PBEsol on r²SCAN+rVV10 geometries gives a shorted MIM capacitor with a wurtzite Al0.67Sc0.33N(0001) dielectric and Pt(111) electrodes (8 cation planes thick, ordered alloy with zigzag chains of the rarer cation, fcc Pt strained to fit the film, abrupt single-domain model, with Hf in place of all the outermost cations at its top interface, at the bottom electrode) (remark: the same calculation in r2SCAN+rVV10 missed its lab check; includes any change in the interface's bonding) a change in the electron barrier on polarization switching (pointing away from the electrode minus toward it) of -0.31 eV.
DD-PBE0 on HSE06 geometries gives the Al–Ge complex (AlSi–GeSi) in 4H-SiC (4H polytype, charge 0, spin 1/2, on the hexagonal site of Si and the hexagonal site of Si, about C1 symmetry, nucleus: C with 3 Si at 1.85 to 1.87 Å and 1 Al at 2.01 Å, with the most spin) (remark: probably depends on the cell's size) an isotropic ¹³C hyperfine coupling a of 10.9 MHz, an axial ¹³C hyperfine coupling b (A∥ = a + 2b) of 15.1 MHz and a net spin on the atom (in its Voronoi cell) of 0.146 electrons.